Relaxed structures from a DFT study of a Ge vacancy near the interface of HfO2/SiO2 on Si0.75Ge0.25(001) strained to Si

They can include metastable forms and reference structures, such as a clean host or a free molecule. Learned potentials proposed many of the starting structures, and made any amorphous part.

A periodic cell (Ge21H4Hf33O130Si100, charge -3, net moment 1 μB), relaxed in r2SCAN:
288
Lattice="10.8885 0 0 0 10.8885 0 1.0626 -0.3853 38.1647" pbc="T T T"
O 2.802 2.786 0.031
O 8.28 8.166 0.12
Si 9.42 9.325 0.239
Si 4.013 3.884 0.257
Si 2.011 7.208 0.344
Si 1.56 1.762 0.354
Si 7.148 7.045 0.432
Si 9.018 3.558 0.531
Si 4.015 9.602 0.502
Si 7.311 1.837 0.613
Si 0.205 8.186 1.521
Si 3.029 5.549 1.62
Si 8.431 0.089 1.675
Ge 8.257 5.426 1.732
Ge 5.544 8.242 1.691
Si 5.454 2.763 1.81
Ge 10.918 2.809 1.753
Ge 2.814 0.294 1.851
Si 9.819 6.765 2.94
Ge 1.776 3.99 3.011
Si 1.49 9.535 2.997
Ge 6.893 9.734 3.04
Si 6.893 4.099 3.124
Si 4.334 6.778 3.124
Si 9.777 1.29 3.168
Si 3.655 2.016 3.704
Ge 8.371 8.171 4.346
Si 5.393 0.249 4.445
Si 8.336 2.694 4.41
Si 0.289 5.393 4.36
Si 2.909 8.185 4.366
Si 0.27 -0.042 4.502
Si 5.632 5.42 4.54
Si 4.232 3.813 5.518
Si 1.828 1.381 5.571
Si 9.787 4.041 5.734
Si 1.594 6.77 5.71
Si 6.995 1.327 5.769
Si 7.056 6.78 5.808
Si 4.301 9.517 5.78
Si 9.764 9.48 5.764
Si 0.336 2.644 7.016
Ge 2.963 5.301 6.998
Ge 8.384 -0.054 7.127
Si 2.952 0.005 7.127
Ge 5.627 2.702 7.108
Si 8.454 5.416 7.132
Ge 0.216 8.076 7.134
Si 5.681 8.137 7.148
Si 9.821 1.326 8.441
Si 4.331 6.697 8.449
Si 4.318 1.318 8.539
Si 1.579 4.034 8.474
Ge 7.032 4.073 8.506
Ge 1.593 9.509 8.51
Si 7.027 9.483 8.547
Si 9.752 6.744 8.57
Si 11.063 -0.055 9.874
Si 5.706 -0.02 9.908
Ge 8.414 2.638 9.883
Si 2.974 2.734 9.86
Si 5.66 5.413 9.906
Si 11.136 5.379 9.898
Ge 2.994 8.081 9.883
Si 8.387 8.129 9.92
Si 1.583 1.334 11.101
Si 9.738 4.048 11.243
Si 4.391 9.485 11.24
Si 4.338 4.055 11.321
Si 1.596 6.74 11.287
Si 7.006 6.771 11.26
Si 9.725 9.491 11.325
Si 7.044 1.291 11.353
Ge 2.98 0.032 12.479
Ge 11.091 2.599 12.52
Si 11.13 8.119 12.647
Si 5.696 2.674 12.726
Ge 8.36 5.409 12.657
Si 3.009 5.475 12.678
Ge 5.704 8.134 12.724
Si 8.367 -0.077 12.772
Ge 1.596 4.013 13.867
Si 1.667 9.532 13.868
Si 4.316 1.271 14.04
Si 9.797 1.264 14.049
Si 9.771 6.786 14.043
Si 7.007 4.045 14.142
Si 4.259 6.858 14.173
Ge 7.063 9.467 14.324
Si 2.675 2.443 15.214
Si 10.944 5.153 15.207
Si 0.572 0.12 15.291
Si 8.737 2.913 15.304
Si 5.866 5.707 15.433
Si 3.284 8.723 15.353
Si 5.084 10.366 15.377
Si 8.287 7.773 15.598
O 1.605 1.315 15.729
O 9.842 4.047 15.79
O 7.097 6.692 15.88
H 0.817 5.765 16.318
O 3.097 3.228 16.578
O 8.209 2.142 16.653
O 11.222 10.214 16.72
H 5.318 -0.085 16.786
O 2.515 8.632 16.843
O 5.142 5.375 16.866
O 8.942 8.009 17.099
Si 1.308 9.336 17.698
O 6.516 3.525 18.024
Si 7.887 2.67 18.147
Si 2.627 3.313 18.122
O 1.103 3.915 18.242
O 10.078 5.853 18.158
Si 5.345 4.613 18.267
Si 9.823 7.444 18.346
O 11.251 8.205 18.376
O 9.257 3.411 18.652
O 2.717 1.845 18.765
O 3.86 4.166 18.781
Si 10.536 4.433 18.816
O 1.975 10.227 18.878
O 7.442 1.462 19.102
O 5.97 5.526 19.453
Si 2.106 0.718 19.739
O 9.026 7.679 19.77
O 0.607 1.253 20.097
O 6.691 10.013 20.106
Si 7.566 0.483 20.374
O 10.748 4.686 20.386
O 9.171 0.214 20.498
Si 6.405 5.152 20.974
O 2.956 0.552 21.089
Si 10.381 0.997 21.212
O 7.849 4.501 21.251
Si 9.229 7.948 21.363
Hf 6.018 8.765 21.466
O 5.297 4.132 21.61
O 6.399 6.631 21.665
O 10.419 8.897 21.686
O 7.165 1.127 21.786
O 3.28 5.723 21.865
O 10.006 2.384 22.04
Hf 9.749 4.429 22.012
O 4.153 8.202 22.028
O 9.344 6.549 22.235
O 7.893 8.541 22.186
O 2.855 3.126 22.329
O 1.558 7.652 22.322
Si 3.91 4.327 22.39
O 10.935 0.221 22.521
Si 3.027 7.158 22.542
O 5.452 10.219 22.722
Hf 3.166 1.079 23.034
O 11.302 4.766 23.33
Hf 0.696 9.208 23.275
O 2.57 9.926 23.44
Hf 7.6 6.622 23.491
O 5.035 1.952 23.619
Hf 6.634 0.811 23.679
O 1.494 1.789 23.86
O 6.469 5.013 23.997
Hf 10.398 1.511 24.139
O 3.882 4.545 24.055
O 8.857 4.859 24.12
O 8.396 1.997 24.157
O 3.359 7.189 24.214
O 5.888 7.612 24.178
Hf 4.431 9.19 24.261
Hf 1.869 3.739 24.394
O 11.457 7.811 24.813
Hf 10.449 6.002 24.904
O 8.727 7.457 24.943
O 10.607 10.577 24.919
O 3.691 0.367 25.131
O 6.171 10.146 25.064
Hf 7.477 3.597 25.18
Hf 5.04 5.942 25.159
O 10.963 3.057 25.454
O 1.384 5.481 25.65
O 6.556 1.68 25.681
Hf 4.467 2.276 25.696
O 5.581 4.048 26.129
O 2.645 3.023 26.187
Hf 2.145 7.331 26.183
O 3.686 8.808 26.168
O 6.677 6.322 26.492
O 3.76 6.057 26.691
O 8.539 9.807 26.685
O 9.782 6.022 26.779
Hf 6.729 -0.187 26.916
Hf 8.275 7.63 26.93
O 1.401 0.78 27.013
O 1.25 9.131 27.025
Hf 10.472 10.411 26.967
Hf 3.003 10.533 27.022
O 7.975 3.789 27.067
O 9.873 1.45 27.223
Hf 0.898 2.725 27.36
O 4.659 0.909 27.459
O 6.446 8.854 27.717
Hf 6.478 4.952 28.051
O 1.93 6.936 28.244
O 9.953 8.003 28.156
O 7.213 1.176 28.357
O 10.336 3.939 28.384
Hf 8.83 2.519 28.54
O 2.157 3.863 28.539
O 4.85 3.757 28.657
Hf 3.365 5.497 28.683
O 8.001 6.218 28.705
Hf 9.927 5.887 28.904
O 5.211 6.437 29.024
O 2.74 9.771 28.996
Hf 0.82 8.545 29.135
O 10.59 10.358 29.056
Hf 5.533 1.931 29.327
O 0.884 1.897 29.52
Hf 5.74 8.376 29.543
O 7.258 3.512 29.558
O 5.366 10.538 29.813
O 3.675 1.555 30.032
O 11.028 6.98 30.268
O 9.235 1.909 30.439
Hf 2.309 3.015 30.387
O 7.36 8.283 30.524
O 2.887 5.165 30.575
Hf 3.558 10.408 30.658
Hf 10.86 0.521 30.755
O 9.498 4.698 30.917
O 4.355 8.515 31.025
O 0.909 9.396 31.051
O 5.806 2.538 31.385
Hf 7.884 3.271 31.554
O 1.91 0.904 31.753
O 1.011 3.727 31.839
Si 10.529 4.54 32.144
Si 7.683 8.447 32.099
O 3.462 3.414 32.243
O 7.027 4.958 32.228
Hf 11.137 7.91 32.315
O 2.356 7.248 32.419
O 9.142 7.879 32.354
O 9.843 0.127 32.451
O 7.431 9.984 32.51
Si 4.801 2.636 32.675
Hf 2.477 5.221 32.651
O 7.767 1.736 32.79
O 11.196 5.855 32.796
O 3.17 9.878 32.835
O 6.465 7.622 32.891
O 4.229 1.147 33.023
Si 8.375 0.285 33.115
Si 2.713 0.515 33.141
O 4.688 5.986 33.103
Hf 4.025 7.998 33.096
O 9.707 3.628 33.242
Si 6.339 5.971 33.248
O 5.405 3.354 34.005
O 11.15 8.762 34.1
O 1.878 0.817 34.448
O 2.432 5.281 34.607
O 8.237 0.109 34.738
O 7.156 5.883 34.653
Si 9.93 3.465 34.914
O 3.389 7.711 34.949
O 11.467 2.917 35.209
O 8.73 2.536 35.429
O 3.437 2.582 35.446
O 9.59 4.949 35.443
O 9.229 7.5 35.394
Si 5.068 2.821 35.542
Si 10.718 8.185 35.547
O 6.132 1.571 35.626
Si 1.915 1.983 35.597
Si 8.445 6.101 35.641
Si 2.438 6.547 35.619
Si 7.745 1.274 35.758
O 11.803 7.035 35.886
O 5.426 3.794 36.788
O 10.759 9.254 36.79
O 1.832 1.27 37.033
O 2.921 6.043 37.073
O 7.807 6.048 37.124
O 8.008 0.842 37.275
H 10.534 3.511 37.329
H 5.723 9.831 37.471
O 3.954 8.151 38.1

A periodic cell (Ge21H4Hf33O130Si100, charge -3, net moment 1 μB), relaxed in r2SCAN:
288
Lattice="10.8885 0 0 0 10.8885 0 1.0626 -0.3853 38.1647" pbc="T T T"
O 2.913 2.781 0.04
O 8.302 8.168 0.101
Si 9.47 9.302 0.22
Si 3.997 4.01 0.275
Si 2.082 7.103 0.325
Si 4.036 9.505 0.314
Si 7.166 7.046 0.408
Si 7.449 1.828 0.529
Si 1.555 1.989 0.464
Si 9.132 3.544 0.539
Si 0.258 8.137 1.47
Ge 2.741 0.15 1.587
Si 8.525 0.089 1.646
Si 5.623 2.835 1.632
Ge 5.558 8.241 1.645
Ge 8.274 5.417 1.699
Si 2.862 5.472 1.757
Ge 0.116 3.144 2.015
Si 9.96 6.624 2.891
Si 4.168 1.516 2.975
Si 4.307 6.778 3.034
Si 1.507 9.511 2.979
Ge 7.047 9.618 2.963
Si 9.83 1.355 3.114
Si 6.932 4.094 3.139
Si 0.544 4.947 3.93
Si 5.568 0.06 4.345
Ge 2.671 2.985 4.335
Si 2.91 8.14 4.34
Ge 8.492 8.068 4.292
Si 8.36 2.678 4.409
Si 0.263 -0.027 4.454
Si 5.628 5.466 4.483
Si 1.558 6.597 5.522
Si 9.865 4.051 5.629
Si 6.988 1.324 5.718
Si 4.287 9.5 5.728
Si 9.778 9.469 5.721
Si 1.636 1.354 5.788
Si 4.258 4.056 5.754
Si 7.079 6.784 5.769
Ge 0.231 7.991 7.006
Ge 8.378 -0.061 7.093
Si 2.983 -0.014 7.136
Si 0.215 2.676 7.124
Ge 5.63 2.673 7.105
Si 8.493 5.404 7.055
Ge 2.928 5.454 7.117
Si 5.69 8.151 7.117
Ge 1.584 9.448 8.444
Si 9.756 1.311 8.489
Si 1.565 4.057 8.5
Ge 7.058 4.072 8.461
Si 9.757 6.739 8.523
Si 4.343 6.776 8.502
Si 7.028 9.486 8.528
Si 4.314 1.32 8.552
Si 11.065 -0.09 9.838
Si 5.71 -0.02 9.906
Ge 8.379 2.643 9.91
Si 2.964 2.742 9.864
Si 5.674 5.413 9.882
Si 11.118 5.395 9.906
Ge 2.987 8.121 9.918
Si 8.393 8.121 9.889
Si 1.573 1.317 11.079
Si 9.727 4.054 11.248
Si 7.014 6.769 11.245
Si 4.343 4.063 11.31
Si 1.588 6.749 11.293
Si 4.388 9.51 11.26
Si 9.725 9.48 11.309
Si 7.025 1.293 11.369
Ge 2.973 0.051 12.49
Ge 11.083 2.588 12.505
Si 5.681 2.681 12.735
Ge 8.356 5.414 12.664
Si 3.006 5.477 12.672
Ge 5.704 8.129 12.713
Si 11.122 8.121 12.654
Si 8.367 -0.083 12.761
Ge 1.591 4.006 13.852
Si 1.661 9.538 13.868
Si 9.79 1.26 14.043
Si 4.308 1.282 14.055
Si 7.002 4.049 14.145
Si 9.768 6.786 14.053
Si 4.256 6.86 14.169
Ge 7.062 9.462 14.315
Si 2.663 2.449 15.219
Si 10.943 5.144 15.202
Si 0.564 0.123 15.293
Si 8.73 2.909 15.302
Si 3.28 8.727 15.35
Si 5.859 5.71 15.438
Si 5.084 10.365 15.371
Si 8.281 7.774 15.603
O 1.591 1.321 15.733
O 9.842 4.038 15.785
O 7.089 6.695 15.885
H 0.823 5.745 16.315
O 3.074 3.241 16.581
O 8.202 2.142 16.653
O 11.215 10.215 16.721
H 5.326 -0.094 16.78
O 2.512 8.64 16.841
O 5.132 5.378 16.869
O 8.934 8.017 17.103
Si 1.303 9.339 17.699
O 6.504 3.522 18.019
Si 7.877 2.671 18.147
Si 2.613 3.318 18.128
O 10.068 5.856 18.154
O 1.09 3.92 18.253
Si 5.335 4.612 18.269
Si 9.816 7.447 18.349
O 11.247 8.204 18.373
O 9.243 3.417 18.652
O 2.701 1.847 18.765
O 3.851 4.165 18.784
Si 10.521 4.438 18.82
O 1.965 10.229 18.881
O 7.433 1.463 19.104
O 5.963 5.522 19.455
Si 2.093 0.72 19.744
O 9.023 7.682 19.773
O 0.594 1.251 20.103
O 6.677 10.018 20.113
Si 7.553 0.488 20.379
O 10.729 4.694 20.39
O 9.157 0.217 20.507
Si 6.393 5.154 20.98
O 2.944 0.559 21.093
Si 10.367 1 21.22
O 7.836 4.504 21.26
Si 9.22 7.951 21.367
Hf 6.005 8.77 21.473
O 5.283 4.137 21.616
O 6.386 6.635 21.666
O 10.409 8.902 21.691
O 7.149 1.135 21.79
O 3.267 5.728 21.869
O 9.994 2.387 22.044
Hf 9.737 4.431 22.02
O 4.139 8.207 22.027
O 9.334 6.553 22.24
O 7.883 8.543 22.189
O 2.843 3.131 22.335
O 1.546 7.657 22.328
Si 3.896 4.333 22.397
O 10.919 0.224 22.531
Si 3.015 7.164 22.546
O 5.438 10.226 22.728
Hf 3.155 1.085 23.041
O 11.289 4.767 23.336
Hf 0.684 9.213 23.281
O 2.558 9.932 23.446
Hf 7.589 6.626 23.495
O 5.023 1.959 23.627
Hf 6.621 0.817 23.685
O 1.482 1.792 23.866
O 6.458 5.018 24.003
Hf 10.386 1.514 24.15
O 3.869 4.552 24.061
O 8.845 4.863 24.124
O 8.383 2.001 24.163
O 3.349 7.197 24.217
O 5.877 7.619 24.179
Hf 4.419 9.197 24.268
Hf 1.858 3.742 24.403
O 11.444 7.816 24.818
Hf 10.436 6.007 24.908
O 8.712 7.459 24.949
O 10.596 10.582 24.932
O 3.681 0.371 25.14
O 6.16 10.152 25.069
Hf 7.463 3.602 25.186
Hf 5.029 5.949 25.163
O 10.951 3.057 25.463
O 6.544 1.686 25.69
Hf 4.455 2.28 25.706
O 1.371 5.486 25.652
O 5.567 4.054 26.136
O 2.632 3.026 26.196
Hf 2.133 7.336 26.185
O 3.674 8.812 26.173
O 6.661 6.329 26.5
O 3.746 6.062 26.69
O 8.523 9.809 26.694
O 9.771 6.025 26.782
Hf 6.717 -0.181 26.923
Hf 8.261 7.633 26.939
O 1.389 0.782 27.027
O 1.242 9.136 27.031
Hf 10.457 10.409 26.98
Hf 2.993 10.536 27.034
O 7.961 3.793 27.073
O 9.859 1.448 27.236
Hf 0.885 2.726 27.37
O 4.644 0.915 27.472
O 6.419 8.87 27.73
Hf 6.463 4.955 28.06
O 1.916 6.938 28.243
O 9.946 8.014 28.153
O 7.195 1.175 28.375
O 10.323 3.939 28.389
Hf 8.813 2.521 28.546
O 2.141 3.868 28.545
O 4.834 3.756 28.67
Hf 3.354 5.5 28.68
O 7.995 6.217 28.706
Hf 9.921 5.892 28.906
O 5.194 6.446 29.025
O 2.743 9.768 29.004
Hf 0.82 8.553 29.136
O 10.584 10.362 29.072
Hf 5.511 1.921 29.35
O 0.888 1.897 29.539
O 7.242 3.515 29.564
Hf 5.7 8.393 29.554
O 5.333 10.552 29.846
O 3.65 1.552 30.061
O 11.021 6.996 30.269
O 9.233 1.922 30.442
Hf 2.306 3.031 30.395
O 7.329 8.271 30.516
O 2.881 5.178 30.572
Hf 3.517 10.41 30.695
Hf 10.857 0.532 30.769
O 9.488 4.717 30.908
O 4.331 8.528 31.055
O 0.944 9.412 31.053
O 5.788 2.547 31.402
Hf 7.871 3.289 31.553
O 1.886 0.914 31.826
O 1.001 3.75 31.831
Si 10.518 4.56 32.135
Si 7.667 8.46 32.084
O 7.016 4.978 32.215
O 3.454 3.43 32.25
O 9.136 7.916 32.337
Hf 11.134 7.926 32.309
O 2.346 7.264 32.434
O 9.827 0.128 32.45
O 7.408 10.004 32.468
Hf 2.466 5.237 32.644
Si 4.788 2.652 32.698
O 7.758 1.752 32.781
O 11.18 5.874 32.79
O 6.462 7.639 32.899
O 3.165 9.892 32.892
Si 8.35 0.293 33.093
O 4.214 1.17 33.07
O 4.683 6 33.103
Hf 4.01 8.006 33.132
Si 2.703 0.529 33.211
O 9.699 3.641 33.227
Si 6.333 5.987 33.243
O 5.398 3.376 34.022
O 11.165 8.767 34.095
O 1.915 0.816 34.56
O 2.413 5.252 34.593
O 7.162 5.888 34.639
O 8.19 0.111 34.709
Si 9.936 3.477 34.898
O 3.381 7.666 34.976
O 11.471 2.939 35.191
O 8.747 2.536 35.413
O 9.596 4.958 35.428
O 9.234 7.51 35.373
O 3.443 2.618 35.492
Si 10.731 8.178 35.535
Si 5.072 2.875 35.575
Si 8.452 6.111 35.621
Si 2.424 6.497 35.631
Si 7.752 1.283 35.743
O 6.148 1.633 35.681
Si 1.917 2.042 35.658
O 11.794 7.011 35.876
O 5.412 3.887 36.794
O 10.793 9.249 36.772
O 2.871 5.928 37.071
O 7.821 6.051 37.103
O 8.085 0.797 37.228
O 1.78 1.481 37.167
H 5.771 9.722 37.294
H 10.649 3.556 37.353
O 4.039 7.993 37.944

A periodic cell (Ge21H4Hf33O130Si100, charge -2), relaxed in r2SCAN:
288
Lattice="10.8885 0 0 0 10.8885 0 1.0626 -0.3853 38.1647" pbc="T T T"
O 2.802 2.78 0.005
O 8.281 8.158 0.103
Si 9.419 9.317 0.247
Si 4.018 3.87 0.259
Si 1.566 1.75 0.35
Si 7.151 7.038 0.435
Si 2.008 7.192 0.354
Si 9.024 3.556 0.523
Si 4.006 9.59 0.492
Si 7.315 1.837 0.615
Si 0.203 8.177 1.524
Si 3.035 5.535 1.623
Si 8.428 0.085 1.675
Ge 10.922 2.802 1.744
Ge 8.259 5.42 1.73
Ge 5.541 8.24 1.683
Ge 2.82 0.289 1.847
Si 5.453 2.748 1.806
Si 9.815 6.761 2.941
Ge 1.77 3.985 3.012
Si 1.491 9.533 2.989
Ge 6.881 9.738 3.036
Si 6.888 4.093 3.115
Si 4.334 6.778 3.12
Si 9.775 1.29 3.162
Si 3.613 2.031 3.748
Ge 8.364 8.173 4.341
Si 5.38 0.258 4.443
Si 8.332 2.694 4.404
Si 0.285 5.393 4.361
Si 2.908 8.185 4.361
Si 0.267 -0.045 4.493
Si 5.633 5.419 4.532
Si 4.229 3.823 5.523
Si 1.819 1.376 5.573
Si 9.78 4.043 5.731
Si 1.591 6.775 5.706
Si 6.989 1.331 5.762
Si 7.051 6.782 5.804
Si 4.297 9.518 5.776
Si 9.758 9.484 5.758
Si 0.331 2.652 7.012
Ge 2.959 5.311 6.997
Si 2.951 0.005 7.126
Ge 8.379 -0.048 7.12
Ge 5.625 2.707 7.105
Si 8.451 5.421 7.129
Ge 0.211 8.082 7.128
Si 5.678 8.141 7.143
Si 9.815 1.332 8.435
Si 4.327 6.705 8.447
Si 4.314 1.325 8.534
Si 1.575 4.041 8.469
Ge 7.027 4.081 8.502
Ge 1.585 9.515 8.506
Si 7.023 9.49 8.54
Si 9.748 6.751 8.565
Si 5.703 -0.013 9.9
Si 11.057 -0.047 9.87
Ge 8.409 2.647 9.877
Si 2.969 2.741 9.854
Si 5.655 5.42 9.903
Si 11.132 5.387 9.892
Ge 2.987 8.09 9.879
Si 8.382 8.137 9.914
Si 1.576 1.344 11.095
Si 9.731 4.06 11.236
Si 4.386 9.495 11.233
Si 7.039 1.299 11.345
Si 4.332 4.062 11.315
Si 1.589 6.749 11.283
Si 7 6.781 11.253
Si 9.718 9.501 11.32
Ge 2.976 0.044 12.47
Ge 11.082 2.61 12.513
Si 11.121 8.128 12.642
Si 5.69 2.682 12.719
Ge 8.357 5.423 12.65
Si 3.001 5.481 12.671
Ge 5.697 8.144 12.715
Si 8.359 -0.067 12.767
Ge 1.584 4.024 13.863
Si 1.66 9.544 13.855
Si 4.31 1.281 14.036
Si 9.787 1.279 14.043
Si 9.761 6.801 14.045
Si 7.004 4.056 14.129
Si 4.253 6.865 14.162
Ge 7.051 9.479 14.316
Si 2.664 2.452 15.203
Si 10.933 5.165 15.204
Si 0.566 0.136 15.273
Si 8.729 2.931 15.298
Si 3.277 8.728 15.335
Si 5.865 5.718 15.417
Si 5.072 10.374 15.372
Si 8.27 7.791 15.593
O 1.599 1.323 15.738
O 9.834 4.06 15.803
O 7.088 6.702 15.889
H 0.8 5.777 16.322
O 3.087 3.246 16.569
O 8.19 2.172 16.657
O 11.203 10.219 16.701
H 5.302 -0.083 16.785
O 2.5 8.629 16.829
O 5.143 5.368 16.853
O 8.914 8.037 17.108
Si 1.292 9.338 17.663
Si 7.884 2.691 18.148
Si 2.614 3.344 18.104
O 6.501 3.529 18.081
O 1.091 3.947 18.242
O 10.048 5.884 18.179
Si 5.33 4.629 18.26
Si 9.802 7.478 18.343
O 11.236 8.226 18.378
O 9.249 3.435 18.665
O 2.691 1.878 18.762
O 3.845 4.187 18.782
Si 10.524 4.46 18.802
O 1.956 10.238 18.848
O 7.481 1.474 19.118
O 5.942 5.562 19.447
Si 2.06 0.73 19.683
O 9.025 7.732 19.787
O 0.558 1.255 20.056
O 6.662 10.067 20.155
Si 7.531 0.543 20.418
O 10.74 4.702 20.384
O 9.12 0.241 20.643
O 2.911 0.555 21.048
Si 6.381 5.18 20.958
Si 10.391 1.024 21.23
O 7.827 4.528 21.247
Si 9.201 7.983 21.379
Hf 5.994 8.791 21.476
O 5.278 4.153 21.603
O 6.374 6.652 21.668
O 7.057 1.221 21.801
O 3.246 5.756 21.835
O 10.36 8.949 21.77
Hf 9.72 4.46 21.983
O 4.139 8.229 22.044
O 10.031 2.41 22.072
O 9.323 6.572 22.237
O 7.855 8.557 22.208
O 2.844 3.14 22.333
O 1.542 7.691 22.328
Si 3.883 4.362 22.359
O 11.052 0.279 22.513
Si 3.009 7.184 22.541
O 5.397 10.268 22.742
Hf 3.132 1.032 22.951
O 11.285 4.812 23.315
Hf 0.687 9.232 23.301
Hf 7.579 6.63 23.489
O 2.581 9.949 23.461
Hf 6.571 0.854 23.692
O 4.892 1.954 23.739
O 1.584 1.817 23.907
O 3.834 4.597 24.018
O 6.463 5.009 23.986
Hf 10.429 1.541 24.132
O 8.853 4.866 24.119
O 8.402 1.981 24.169
O 3.345 7.208 24.215
O 5.877 7.617 24.198
Hf 1.837 3.831 24.347
Hf 4.436 9.196 24.295
O 11.454 7.829 24.835
Hf 10.42 6.034 24.905
O 8.72 7.453 24.947
O 10.626 10.603 24.906
O 6.21 10.157 25.059
O 3.704 0.342 25.22
Hf 7.495 3.609 25.181
Hf 5.034 5.926 25.154
O 10.991 3.076 25.43
O 1.372 5.484 25.636
O 6.572 1.68 25.703
Hf 4.531 2.201 25.881
O 2.71 3.014 26.07
O 5.579 4.015 26.093
Hf 2.151 7.32 26.189
O 3.707 8.779 26.197
O 6.689 6.283 26.489
O 3.753 6.028 26.677
O 8.59 9.779 26.687
O 9.781 6.008 26.777
Hf 6.806 -0.228 26.926
Hf 8.291 7.596 26.949
O 1.444 0.782 27.011
O 1.273 9.128 27.038
Hf 10.51 10.428 26.969
O 7.987 3.771 27.07
Hf 3.006 10.48 27.075
O 9.909 1.461 27.203
Hf 0.93 2.722 27.341
O 4.684 0.898 27.509
O 6.477 8.834 27.719
Hf 6.504 4.929 28.064
O 1.949 6.922 28.243
O 9.964 7.961 28.184
O 7.255 1.155 28.351
O 10.378 3.93 28.365
O 2.231 3.804 28.487
Hf 8.869 2.508 28.557
O 4.899 3.695 28.621
Hf 3.377 5.479 28.679
O 8.011 6.198 28.713
Hf 9.943 5.866 28.934
O 5.222 6.406 29.017
O 2.752 9.753 29.04
O 10.605 10.347 29.042
Hf 0.82 8.523 29.159
Hf 5.591 1.904 29.382
O 0.899 1.885 29.501
O 7.295 3.49 29.57
Hf 5.758 8.35 29.558
O 5.411 10.523 29.826
O 3.711 1.54 30.038
O 11.062 6.942 30.273
O 9.264 1.894 30.441
Hf 2.327 2.988 30.381
O 2.881 5.122 30.55
O 7.375 8.246 30.531
Hf 3.606 10.401 30.688
Hf 10.88 0.501 30.765
O 9.528 4.687 30.898
O 4.384 8.499 31.028
O 0.874 9.373 31.06
O 5.83 2.532 31.398
Hf 7.915 3.262 31.586
O 1.926 0.881 31.738
O 1.025 3.697 31.832
Si 10.55 4.519 32.136
Si 7.698 8.416 32.109
O 3.477 3.395 32.232
O 7.04 4.948 32.221
Hf 11.149 7.886 32.346
O 2.375 7.225 32.41
O 9.155 7.836 32.352
O 9.861 0.119 32.452
O 7.459 9.957 32.502
Si 4.811 2.619 32.683
Hf 2.496 5.199 32.662
O 7.776 1.705 32.777
O 11.217 5.827 32.796
O 3.175 9.857 32.827
O 6.471 7.602 32.896
O 4.239 1.118 32.993
Si 8.391 0.261 33.123
Si 2.719 0.496 33.141
O 4.695 5.963 33.094
Hf 4.036 7.974 33.118
O 9.699 3.613 33.216
Si 6.347 5.949 33.254
O 5.415 3.338 34.005
O 11.152 8.754 34.107
O 1.878 0.802 34.437
O 2.44 5.264 34.604
O 8.242 0.09 34.738
O 7.159 5.861 34.653
Si 9.93 3.449 34.908
O 3.39 7.684 34.95
O 11.469 2.903 35.177
O 8.723 2.521 35.4
O 3.44 2.564 35.416
O 9.594 4.938 35.416
O 9.229 7.487 35.381
Si 5.071 2.804 35.549
O 6.133 1.55 35.612
Si 1.916 1.972 35.591
Si 8.449 6.087 35.645
Si 2.435 6.524 35.632
Si 10.715 8.173 35.559
Si 7.745 1.258 35.76
O 11.799 7.013 35.867
O 5.43 3.784 36.781
O 10.767 9.242 36.791
O 1.83 1.264 37.023
O 2.912 6.02 37.079
O 7.815 6.031 37.123
O 8.016 0.838 37.271
H 10.526 3.504 37.313
H 5.708 9.814 37.454
O 3.95 8.129 38.089
